DFT results

| crystal | space group | functional | ΔH<sub>mix</sub> relative to Cs<sub>2</sub>AuBi (Cmcm) and Cs<sub>2</sub>AgBi (Cmcm) [meV per atom] |
|---|---|---|---|
| Cs<sub>4</sub>AgAuBi<sub>2</sub> | C2/m | PBEsol | 1.721 |